First-principles data

| Formula | System | Functional | Remark | N 1s core-electron binding energy (CEBE) from the adsorbate-free substrate's vacuum level on a scale anchored to one measured line [eV] | N 1s binding energy shift relative to the substrate peak [eV] | N 1s core-level shift excluding final-state screening, relative to the same line of the substrate [eV] | Final-state relaxation term in BE(N 1s) − BE(substrate N 1s) [eV] |
|---|---|---|---|---|---|---|---|
| β-Si<sub>3</sub>N<sub>4</sub> (0001) with surface densities of 6.0 nm⁻² for NH<sub>2</sub> and 6.0 nm⁻² for NH | N atom (in C6H20N4Ta; bonded to 2 H and Ta; accepting an H bond from N) of the adsorbed product of the step N-Ta(NMe2)4* + NH3 → N-Ta(NH2)(NMe2)3* + HNMe2 (earlier: Ta(NMe2)5 binds at N-H and loses NMe2 as HNMe2), surface coverage 0.67 nm⁻² | r2SCAN ΔSCF on r2SCAN+rVV10 geometries | its lab check passed, but had no case like this; the product may have lower forms | 401.89 | 1.47 | 0.91 | 0.56 |